First-principles data

MACE-MPA-0 (machine-learned potential) gives PtSnO4 in I41md a volume per atom of 12 Å³ per atom.